DFT results

CdI4Li2 (No. 121)
functional: B3LYP+SOC
V/N: 41.0 Å³/atom